Computed values

Task: estimate the MACE-MPA-0+D3(BJ) (machine-learned potential) result for AlGaCu2Te4 in I-4 (uniaxial strain ∥ [100]: +2.4%).
Answer: strain energy Es 1.901 meV per atom and stress along the uniaxial loading direction (positive for tension) 0.960 GPa

Task: estimate the MACE-MPA-0 (machine-learned potential) result for ZnGeN2 in P21/c ((001) plane strained biaxially by +0.75%).
Answer: strain energy Es 1.157 meV per atom and average in-plane stress (tensile positive) 1.967 GPa

Q: What does DFT (r2SCAN) give for RuCuAl4 in P4/mmm (+2% biaxial strain in the (001) plane, other dimensions held) (remark: doubtful)?
A: The strain energy Es is 9.607 meV per atom.

Q: What does PBE+D3(BJ) give for zinc blende BP (uniaxial strain ∥ [111]: +3%)?
A: The strain energy Es is 12.83 meV per atom and the stress along the uniaxial loading direction (positive for tension) is 11.83 GPa.

Task: estimate the DFT (PBEsol) result for ordered Ta0.25Nb0.75P in C2 ((010) plane strained biaxially by +3%).
Answer: strain energy Es 32.73 meV per atom and average in-plane stress (tensile positive) 11.33 GPa

Q: What does PET-OMat-S (machine-learned potential) give for NbTaCN in P3m1 ((11-20) plane strained biaxially by -1.2%)?
A: The strain energy Es is 3.040 meV per atom and the average in-plane stress (tensile positive) is -2.914 GPa.

Task: estimate the DFT (PBEsol) result for AlCuO2 in I-42d ((001) plane strained biaxially by +1.6%).
Answer: strain energy Es 2.291 meV per atom and average in-plane stress (tensile positive) 2.213 GPa

Task: estimate the MACE-MPA-0 (machine-learned potential) result for L12 ZrIr3 in Pm-3m (+0.5% biaxial strain in the (001) plane).
Answer: strain energy Es 1.069 meV per atom and average in-plane stress (tensile positive) 2.139 GPa